Computed values

r2SCAN+rVV10 gives the reaction Si-H* + SiMe3(NMe2) → Si-SiMe3* + HNMe2 (ligand exchange on a hydrogen-ended surface) on H-saturated Si(100)-(2×1) dimer surface, one H per dimer atom (1.18 nm² cell) (remark: not checked against measurements) a transition-state energy relative to the adsorbed state of 1.21 eV, a transition-state energy relative to the separated reactants of 0.77 eV, an Ea,rev (from adsorbed products) of 0.96 eV and an overall barrier height, largest energy difference between any state and a later, higher one, counting desorption of 1.21 eV. HSE06-D3(BJ)//r2SCAN+rVV10 with a ωB97M-V cluster correction gives the etch step (*O)2SiF2 + H2S(g) → (*O)SiF2(SH) + *OH (H2S breaking the Si-O back bond; once the site has reacted with 1 HF) on SiO2 (amorphous, OH surface density 4.1/nm²) (at the Si that starts bonded to F at 1.57, F at 1.58, O at 1.60 and O at 1.61 Å, whose 1.61 Å bond breaks, 1.45 nm² cell) (remark: r2SCAN+rVV10 missed its lab check on barriers; one patch of a glass that a learned potential made; one site of one small amorphous model; the surface is metastable, as it has a lower form) an intrinsic activation barrier (referenced to the adsorbed reactants) of 1.89 eV, a transition-state energy relative to the separated reactants of 1.47 eV and an activation energy of the reverse reaction of 1.14 eV.